DFT results

Calculations on Al4P3As (space group P-4m2) (-0.8% uniaxial strain along [100]) with r2SCAN meta-GGA yield a strain energy of 0.571 meV per atom and a uniaxial tensile stress (negative in compression) of -1.082 GPa.
With TASK, we obtain for BaSrAg<sub>2</sub>As<sub>2</sub> (space group P-3m1) (on the lattice of BaSrAg2P2) a calculated E<sub>g</sub> of 0.65 eV.
With r2SCAN meta-GGA, we obtain for In2Ga5Sb7 (space group R3m) a mean atomic volume of 30.7 Å^3/atom.
With SCAN, we obtain for Ti<sub>3</sub>In (space group P4/mmm) a density of states within about 0.2 eV of the Fermi energy of 1.354 states/eV per atom and a mean magnitude of the group velocity on the Fermi surface of 2.379 10⁵ m/s.
With HSE06 hybrid DFT, we obtain for Sr2OIBr (space group Ima2, No. 46) ((100) in-plane biaxial strain of -0.75%) a calculated lowest direct band-gap energy E<sub>dir</sub> of 4.748 eV, a strain energy of 0.421 meV per atom and a half-trace of the in-plane stress tensor (compression negative) of -0.298 GPa.
Calculations on φ-AgIn<sub>2</sub> with BEEF-vdW yield a lowest zone-center optical phonon frequency (negative if imaginary) of 39.17 1/cm.
Calculations on CrFe<sub>2</sub>Pd<sub>2</sub> (space group I4/mmm) with optB88-vdW (remark: doubtful) yield a density of states within about 0.2 eV of the Fermi energy of 1.173 states/eV per atom, a spin polarization around the Fermi energy of -14.59 % and a maximum site-projected spin moment of 2.196 μ_B.
With HSE06 hybrid DFT, we obtain for KAlSiO<sub>4</sub> (space group I-4) (+2.4% biaxial strain in the (110) plane) a calculated lowest direct band-gap energy E<sub>dir</sub> of 6.245 eV.
With DFT (PBEsol), we obtain for Sn<sub>2</sub>CN<sub>4</sub> (space group Aea2) an E<sub>form</sub> of 0.28 eV atom⁻¹.
With DFT (PBEsol), we obtain for In<sub>3</sub>Al<sub>2</sub>NAs<sub>4</sub> (space group R3m) a density of states within about 0.2 eV of the Fermi energy of 0.107 states/eV per atom, a polycrystalline shear modulus in the Voigt-Reuss-Hill approximation of 28.58 GPa, a Young's modulus (Voigt–Reuss–Hill average) of 75.30 GPa, a stiffness matrix element C11 of 108.0 GPa, a stiffness matrix element C12 of 49.96 GPa and a stiffness matrix element C13 of 42.68 GPa.
Calculations on CaIn2TiO6 (space group R3) with MS-PBEl yield an E<sub>form</sub> of -2.25 eV atom⁻¹.
With r2SCAN+rVV10, we obtain for PbZnS<sub>2</sub> (space group Pmn2<sub>1</sub>) an effective mass of electrons of 0.28 m0.
With r2SCAN meta-GGA, we obtain for ZrNbCSi (space group P-3m1) a calculated E<sub>g</sub> of 0.00 eV.
With WC, we obtain for MgIn8 (space group I4/mmm) (remark: doubtful) a density of states within about 0.2 eV of the Fermi energy of 0.398 states/eV per atom.
With DFT (PBEsol), we obtain for TaMoIr<sub>2</sub> (space group I-4m2) an E<sub>form</sub> of -0.34 eV atom⁻¹.
Calculations on Na<sub>2</sub>TiF<sub>6</sub> (space group P-62m) with r2SCAN meta-GGA yield an effective mass of electrons of 2.64 m0.